Compound & Case & Theory & Remark & Result \\
\hline
Cl-terminated m-HfO$_2$(-111) (9.2 Cl nm⁻²) & top Hf atom (originally bonded to 4 O and 3 Cl) carrying 2 H (the surface has 2 Cl fewer), 1.31 nm² cell & r2SCAN+rVV10 & includes the strain of a crowded layer & Bader charge on Hf 2.43 e; Q$_{Bader}$(ligands, total) -1.11 e; outward shift of the Hf atom 1.50 Å; bond length from the Hf atom to its nearest bonded surface atom 2.01 Å; number of surface bonds retained by the Hf atom 5 \\
amorphous-state HfF$_4$ & top Hf atom (originally bonded to 6 F) carrying 1 Br (the surface has 1 F fewer), 1.39 nm² cell & r2SCAN+rVV10 & one site of one small amorphous model & Bader charge on Hf 2.77 e; outward shift of the Hf atom 0.00 Å; bond length from the Hf atom to its nearest bonded surface atom 2.06 Å; number of surface bonds retained by the Hf atom 4 \\